DFT results

| Formula | Symmetry | Functional | Remark | Result |
|---|---|---|---|---|
| YB6 | Pm-3m | r2SCAN meta-GGA | - | volume 9.8 Å³/atom |
| TiNbN2 | C2/m, #12 | AM05 | without LO-TO splitting | top optical phonon 597 cm-1 |